| compound | space group | functional | remark | result |
|---|---|---|---|---|
| MgGeN₂ | I4̄2d, no. 122 | v2-sregTM | - | harmonic mean of the directional hole effective masses 0.575 m₀ |
| FrNa₂TaO₄ | I4̄2m, no. 121 | LDA | doubtful | harmonic mean of the directional hole effective masses 1.534 m₀ |
| MgGeAsP | I2₁2₁2₁, no. 24 | r2SCAN+D3(BJ) | - | harmonic mean of the directional hole effective masses 0.262 m₀; highest zone-center phonon frequency of the computed cell 375.0 cm^-1 |
| LiSrP | P4/nmm, no. 129 | r2SCAN+SOC | - | harmonic mean of the directional hole effective masses 0.369 m₀ |
| Cd3ZnTe4 | Pmm2 | r2SCAN+rVV10 | - | harmonic mean of the directional hole effective masses 0.224 m₀ |
| PbHg₂ZnTe₄ | R3m, no. 160 | GGA-PBEsol | - | harmonic mean of the directional hole effective masses 0.431 m₀ |
| YIn2ScN4 | Pm | GGA-PBEsol | - | harmonic mean of the directional hole effective masses 1.522 m₀; shear modulus (VRH average) 40.82 GPa; VRH Young's modulus 110.6 GPa; νH 0.354; polycrystalline longitudinal sound velocity 5.690 km s⁻¹ |
| Cs₄HFBr₂ | P2/m, no. 10 | LDA | - | harmonic mean of the directional hole effective masses 0.769 m₀ |
| Y₂In₃Ga₃N₈ | P3m1, no. 156 | GGA-PBEsol | - | harmonic mean of the directional hole effective masses 0.385 m₀; shear modulus (VRH average) 41.35 GPa; VRH Young's modulus 112.8 GPa; elastic modulus C11 213.4 GPa; elastic modulus C12 95.65 GPa |
| LuAlBr₆ | C2, no. 5 | r2SCAN+D3(BJ)-ATM+SOC | doubtful | harmonic mean of the directional hole effective masses 0.916 m₀ |
| SrTeSO₆ | R3, no. 146 | r2SCAN+D3(BJ) | doubtful | harmonic mean of the directional hole effective masses 3.868 m₀ |
| LaSc₂LuO₆ | P3m1, no. 156 | r²SCAN | - | harmonic mean of the directional hole effective masses 1.487 m₀ |
| NaAg2BiBr6 | R3 | r²SCAN | doubtful | harmonic mean of the directional hole effective masses 1.175 m₀ |
| Na₂CaSbH | P4/mmm, no. 123 | GGA-PBEsol | doubtful | harmonic mean of the directional hole effective masses 0.422 m₀ |
| CsKTe | P4₂/mmc, no. 131 | SG4 | - | harmonic mean of the directional hole effective masses 1.728 m₀; shear modulus (VRH average) 4.28 GPa; VRH Young's modulus 11.46 GPa; elastic modulus C11 18.21 GPa; elastic modulus C12 9.92 GPa |
| Rb₃InI₄ | Cmmm, no. 65 | r²SCAN | doubtful | harmonic mean of the directional hole effective masses 4.252 m₀ |
| AgCr₂BiBr₈ | I422, no. 97 | EV93 | not the ground state; doubtful | harmonic mean of the directional hole effective masses 4.477 m₀ |
| Al₄BNPAs₃ | Cm, no. 8 | TASK | - | harmonic mean of the directional hole effective masses 0.460 m₀ |
| HfSn4S10 | C2/m | rVV10 | - | harmonic mean of the directional hole effective masses 0.412 m₀; shear modulus (VRH average) 20.52 GPa; VRH Young's modulus 51.83 GPa; νH 0.263 |
| LaBiO₄ | I4₁/a, no. 88 | r2SCAN+D3(BJ) | - | harmonic mean of the directional hole effective masses 3.209 m₀ |
| Sr2V2O7 | C2/m | vdW-DF2 | - | harmonic mean of the directional hole effective masses 3.050 m₀ |
| HgGaAlTe3Se | P1 | optB86b-vdW | - | harmonic mean of the directional hole effective masses 0.222 m₀ |
| Na₄AuIBrCl | P2/m, no. 10 | WC | doubtful | harmonic mean of the directional hole effective masses 0.752 m₀ |
| AgAlSiS₄ | I4̄, no. 82 | r²SCAN | - | harmonic mean of the directional hole effective masses 1.039 m₀ |